Simulation summary

DFT-r2SCAN gives the orthorhombic Sr$_{2}$Pt$_{2}$Ge (100) surface (Fdd2, orthorhombic) (top layer half a layer of Ge, then Sr) an averaged surface energy E$_{surf}$ of 0.88 J/m² and a mean tensile surface stress τ (in-plane average) of 1.4 N/m. DFT-r2SCAN predicts that the orthorhombic Pr$_{3}$SbO$_{7}$ (110) surface (Cmcm, orthorhombic) (top layer half a layer of O, then O) has an averaged surface energy E$_{surf}$ of 1.11 J/m², an energy of occupied surface states above the valence band maximum of 0.66 eV, an empty surface state depth below E$_{C}$ of 0.38 eV and a mean tensile surface stress τ (in-plane average) of 1.6 N/m. r2SCAN+rVV10 gives the cubic PbTe$_{2}$ (111) surface (Pa$\bar{3}$, cubic) (top layer half a layer of Pb, then Te) an averaged surface energy E$_{surf}$ of 0.38 J/m², an empty surface state depth below E$_{C}$ of 0.12 eV and a mean tensile surface stress τ (in-plane average) of 0.4 N/m. DFT-r2SCAN gives the rhombohedral Pd$_{3}$Se$_{2}$ (11$\bar{2}$0) surface (R32, rhombohedral) (top layer half a layer of Pd, then 2 Se and, on the other side, top layer half a layer of Pd, then 2 Pd) an averaged surface energy E$_{surf}$ of 0.80 J/m² and a mean tensile surface stress τ (in-plane average) of 0.3 N/m. DFT-r2SCAN predicts that the weberite-type La$_{3}$TaO$_{7}$ (110) surface (top layer half a layer of O, then O and, on the other side, top layer half a layer of O, then 3 O) has an averaged surface energy E$_{surf}$ of 0.92 J/m², an energy of occupied surface states above the valence band maximum of 0.28 eV and a mean tensile surface stress τ (in-plane average) of 1.5 N/m. DFT-r2SCAN predicts that the (100) surface of PrHo3S6 (P21/m) (ending in S over Ho and, on the other side, ending in S over Ho and S) has an averaged surface energy E$_{surf}$ of 0.84 J/m² and a mean tensile surface stress τ (in-plane average) of 0.1 N/m. DFT-r2SCAN gives the FeSi-type chromium monosilicide (110) surface (top layer half a layer of Si, then Si and CrSi and, on the other side, top layer half a layer of Si, then CrSi) an averaged surface energy E$_{surf}$ of 2.03 J/m² and a mean tensile surface stress τ (in-plane average) of 0.0 N/m. DFT-r2SCAN gives the monoclinic La$_{2}$W$_{2}$Si$_{2}$C (20$\bar{1}$) surface (C2/m, monoclinic) (top layer C, then La and, on the other side, top layer La, then W) an averaged surface energy E$_{surf}$ of 1.77 J/m² and a mean tensile surface stress τ (in-plane average) of 0.8 N/m.